Simulation summary

Compound	Case	Method	Remark	Result
CH3 adlayer on the Al-terminated Ni2Al3 (10-11) facet	periodic surface cell of 1.21 square nanometres	RPBE//rev-vdW-DF2	not checked against measurements	coverage-averaged adsorption energy at 0.8/nm², per adsorbate, negative when stable -2.27 eV; coverage-averaged adsorption energy at 4.1/nm², per adsorbate, negative when stable -2.16 eV; coverage-averaged adsorption energy at 5.8/nm², per adsorbate, negative when stable -2.01 eV; coverage-averaged adsorption energy at 8.3/nm², per adsorbate, negative when stable -1.81 eV; coverage-averaged adsorption energy at 9.1/nm², per adsorbate, negative when stable -1.60 eV; coverage-averaged adsorption energy at 9.9/nm², per adsorbate, negative when stable -1.44 eV
adlayer of dmbd on Al/Ru-terminated RuAl(110)	1.01 nm² cell, dmbd: 2,3-dimethylbutadiene	optB88-vdW//rev-vdW-DF2	not checked against measurements	coverage-averaged adsorption energy at 1.0/nm², per adsorbate, negative when stable -2.17 eV; coverage-averaged adsorption energy at 2.0/nm², per adsorbate, negative when stable -1.74 eV; coverage-averaged adsorption energy at 3.0/nm², per adsorbate, negative when stable -1.28 eV
adsorbed 1,5-COD layer on Ir(100)	1.86 nm² cell, cod: 1,5-cyclooctadiene	r2SCAN+rVV10//rev-vdW-DF2	not checked against measurements; at best metastable in rev-vdW-DF2; a forced packing, past saturation	coverage-averaged adsorption energy at 4.8/nm², per adsorbate, negative when stable 0.28 eV